First-principles data

Compound; Space group; Case; Theory; Bulk modulus [GPa]; measured
IrNiRu₂; P3m1; -; MACE-MPA-0 (machine-learned potential); 289; -
Ti2RuAl; P4/mmm; -; MACE-MPA-0 (machine-learned potential); 126; -
ordered ZnSe₀.₅S₀.₅; P4̄m2; -; PBEsol; 72; -
AlGa₂N₃; P3m1; biaxially strained by +2% in the (0001) plane; PBEsol; 168; -
CsCl-type AlRh; -; -; PBEsol; 213; -
fcc Ti; -; -; PBEsol; 115; Ti (P63/mmc): bulk modulus = 104 GPa (293 K)
TiTa2Ru3; P4/mmm; -; PET-OMAD-S (machine-learned potential); 240; -
H₈Nb₃Ti; Pm3̄m; -; PBEsol; 181; -
CdNaSi; P4/nmm; -; PBEsol; 36; -
O₃PbTi; P4mm; under an applied pressure of 8 GPa; PBEsol; 182; O3PbTi (tetragonal perovskite, P4mm) at ambient pressure: bulk modulus = 85.7 GPa (X-ray diffraction)
Ca₃CdTl₂; P3̄m1; -; PET-OMAD-S (machine-learned potential); 35; -
GeMgN₂; R3̄m; -; PBEsol; 198; -
Cu3Au-type Pt₃Sn; -; -; PBEsol; 231; -
AlSb; F-43m; +1.5% biaxial strain in the (001) plane; PBEsol; 50; unstrained AlSb (zincblende, F-43m): bulk modulus = 58 GPa
B1 ClLi; -; under an applied pressure of 2.5 GPa; PBE; 42; ClLi (rocksalt, Fm-3m) at ambient pressure: bulk modulus = 29.8 GPa (298 K, isothermal, from compiled compressibilities)
Y2ZnCu; Fm-3m; -; PET-OMAD-S (machine-learned potential); 67; -
ordered Al₀.₅Ga₀.₅F₃; R3̄; -; PET-OMAD-S (machine-learned potential); 36; -
BeCl₂; P3₁21; -; PET-OMAD-S (machine-learned potential); 22; -
C₂HfTa; R3̄m; -; PBEsol; 301; -
ordered Al₀.₅In₀.₅P; P4̄m2; -; PBEsol; 77; -
HfZr2NbN4; P-6m2; -; r2SCAN; 279; -
CoGa₂Ru; P4/mmm; -; PBE; 191; -
Al2Ir; P4/mmm; -; PET-OMAD-S (machine-learned potential); 150; -
rock-salt ZrN; Fm-3m; -; PET-OMAD-S (machine-learned potential); 240; bulk modulus = 248 GPa